DFT results

amorphous Al2O3 with 7.2 F per nm², C atom (bonded to 3 H and Si; C-Si 1.85 Å) of intact adsorbed SiMe2(NMe2)2, coverage 0.90 per nm² / HSE06 ΔSCF on r2SCAN+rVV10 geometries (remark: its lab check passed, but had no case like this; one small patch, and a learned potential made the glass; the surface is metastable, as it has a lower form) / core-level C 1s binding energy (from the vacuum level of the adsorbate-free surface, calibrated to one measured line): 291.26 eV
adsorbate-free Ge(100) with buckled Ge-Ge dimers in a p(2×2) arrangement, C atom (bonded to H, C and S, and to Ge of the surface; one of 2 alike) of intact adsorbed thiophene, coverage = 0.78/nm2 / HSE06 ΔSCF on r2SCAN+rVV10 geometries (remark: its lab check passed, but had no case like this) / core-level C 1s binding energy (from the vacuum level of the adsorbate-free surface, calibrated to one measured line): 289.49 eV
(101)-oriented α-cristobalite SiO2 with surface concentrations of 2.4 × 10¹⁴ OSi(CH3)3/cm² and 2.4 × 10¹⁴ OH/cm², C atom (in a molecule with no bond to the surface; bonded to 2 H and 2 C; one of 2 alike) of intact adsorbed BuOH, coverage = 0.61/nm2 / HSE06 ΔSCF on r2SCAN+rVV10 geometries (remark: its lab check passed, but had no case like this; one of several forms of this termination) / core-level C 1s binding energy (from the vacuum level of the adsorbate-free surface, calibrated to one measured line): 289.43 eV
F-terminated amorphous HfO2 (6.7 F nm⁻²), C atom (bonded to 2 H and 2 C; one of 2 alike) of intact adsorbed Ru(EtCp)2, coverage = 0.84/nm2 / r2SCAN ΔSCF on r2SCAN+rVV10 geometries (remark: its lab check passed, but had no case like this; one small patch, and a learned potential made the glass; the surface is metastable, as it has a lower form) / core-level C 1s binding energy (from the vacuum level of the adsorbate-free surface, calibrated to one measured line): 290.22 eV
bare (10-10) face of beta-Si3N4, C atom (bonded to H and 2 C; one of 5 alike) of intact adsorbed aniline, coverage = 0.76/nm2 / PBEsol ΔSCF on r2SCAN+rVV10 geometries (remark: its lab check passed, but had no case like this; at best metastable, as a reacted form is lower; a bond of the surface opens; less sure, as electrons probably drifted into a level that the hole pulls down) / core-level C 1s binding energy (from the vacuum level of the adsorbate-free surface, calibrated to one measured line): 291.45 eV
bare Si(100), with buckled dimers (p(2×2)), C atom (bonded to 2 C and O) of intact adsorbed phenol, coverage 0.85 per nm² / PBEsol ΔSCF on r2SCAN+rVV10 geometries (remark: less sure, as electrons probably drifted into a level that the hole pulls down) / core-level C 1s binding energy (from the vacuum level of the adsorbate-free surface, calibrated to one measured line): 290.80 eV
bare anatase TiO2(101), C atom (bonded to H, O and 2 C) of intact adsorbed iPrOH, coverage 0.86 per nm² / PBEsol ΔSCF on r2SCAN+rVV10 geometries / core-level C 1s binding energy (from the vacuum level of the adsorbate-free surface, calibrated to one measured line): 292.07 eV
fluorinated wurtzite ZnO(10-10), with 11.9 F per nm², C atom (bonded to H and 2 C; one of 5 alike) of intact adsorbed aniline, coverage 0.75 per nm² / HSE06 ΔSCF on r2SCAN+rVV10 geometries (remark: its lab check passed, but had no case like this; the surface is metastable, as it has a lower form; a bond of the surface opens) / core-level C 1s binding energy (from the vacuum level of the adsorbate-free surface, calibrated to one measured line): 290.94 eV